Simulation summary

According to rev-vdW-DF2, CH3CO on Zn-precovered Ir(111) (15.5 Zn/nm²) (slab cell with a surface area of 1.03 nm²) has a shortest bond from adsorbate C to surface Zn of 2.04 Å, a shortest bond from adsorbate O to surface Zn of 2.13 Å, a C-H bond length within the adsorbate of 1.10 Å, a C-C bond length within the adsorbate of 1.50 Å and a C-O bond length within the adsorbate of 1.25 Å. According to r2SCAN+rVV10, SiMe4 adsorbed on bare amorphous InGaZnO4 (molecularly adsorbed at 0.86 per nm²) (remark: one small patch, and a learned potential made the glass) has a shortest bond from adsorbate C to surface Zn of 2.47 Å and a largest change in Si-C bond length on adsorption of 0.028 Å.